Computed values

With optPBE-vdW, we obtain for the Hf3Ru2Ni(110) surface in P4/mmm (9.0 Å thick film) an electronic density of states near the Fermi level (within about 0.2 eV) of 0.819 states/eV per atom.
Calculations on a neutral Al monovacancy in NbMoAlC in P6_3mc (relative to the pure elements, supercell of 32 atoms) with DFT (PBEsol) (remark: doubtful) yield a formation enthalpy of 2.7 eV.
With HSE06+D3, we obtain for Ba5SrS3I6 in Cm a density of 4.264 g/cm³, an avg. NN distance rNN of 3.244 Å, a cell length a of 8.165 Å, a b of 14.15 Å, a cell parameter along the c axis of 11.33 Å and a cell angle beta (conventional cell) of 103.9 deg.
With r2SCAN meta-GGA, we obtain for the (100) surface of LaIrPdGa2 in P4/nmm (4.3 Å film) a vacuum work function of 3.5 eV.
Calculations on Zr replacing Ti (13-fold site) in Ti4MnAu3 in P4/mmm (with 12.5% zirconium) with PBEsol+DMFT yield a largest screened d-shell local moment in the paramagnetic phase of 0.561 μB and a maximum equal-time d-shell moment of 1.823 μB.
Calculations on TaCrGe in P-62m with r2SCAN meta-GGA yield an electronic density of states near the Fermi level (within about 0.2 eV) of 0.562 states/eV per atom, an isotropic shear modulus μ (Hill approximation) of 110.1 GPa, an E_Hill of 283.9 GPa, a stiffness matrix element C11 of 352.8 GPa, a stiffness matrix element C12 of 162.2 GPa and a stiffness matrix element C13 of 169.7 GPa.
Calculations on In2Ga3As2Sb3 in Imm2 with r2SCAN meta-GGA yield an atomic volume of 29 Å3/atom.
With r2SCAN meta-GGA, we obtain for the SrMgSi(100) surface in Pnma (11.6 Å thick film) a vacuum work function of 4.2 eV.
With DFT (PBEsol), we obtain for MnGaGe in P4/nmm an electronic density of states near the Fermi level (within about 0.4 eV) of 0.590 states/eV per atom, a spin polarisation in the vicinity of the Fermi level of -39.13 % and a largest single-site spin moment (m_max) of 1.787 μB. Measurements on MnGaGe (P4/nmm) find an ordered moment of 1.66 μB (Cu2Sb type, for Mn, M(I) site).
With HSE06 hybrid DFT, we obtain for a neutral Al monovacancy (site 7 of 8) in Al8PAs5Sb2 in Pm (supercell of 64 atoms) (remark: doubtful) a net μ_spin per cell of 3 μB.
With BLYP, we obtain for the MgLaZnIn2(100) surface in I-4m2 (9.0 Å thick film) an electronic density of states near the Fermi level (within about 0.2 eV) of 0.668 states/eV per atom.
With PET-OMat-S (machine-learned potential), we obtain for a neutral Br monovacancy (site 1 of 2) in KScIn2Br6 in R3 (relative to the pure elements, supercell of 30 atoms) a formation enthalpy of 2.8 eV.